DFT results

Calculations on an In-for-Ga substitution in Ag2 Ba1 Ga2 Mg2 in R-3m (1 in 8) with PET-OMAD-S (machine-learned potential) yield a substitutional energy of 0.11 eV.
With HSE, we obtain for a Si-for-N substitution in r-boron nitride (1 in 32) (remark: doubtful: it includes the strain energy of another functional's geometry) a substitutional energy of 8.09 eV.
Calculations on Ca4 Ge1 Te5 in I4 with HSE yield an E_onset (α = 10 μm⁻¹) of 2.710 eV, a reflectivity at 589 nm of 25.30 %, a 589 nm extinction coefficient of 0.000, a refractive index n (λ = 193 nm) of 1.984 and a 193 nm extinction coefficient of 1.998.
With HSE, we obtain for a Mo-for-Nb substitution in C5 Hf4 Nb1 in I4/m (1 in 4) a DOS within ~0.4 eV of E_F of 0.189 states/eV per atom.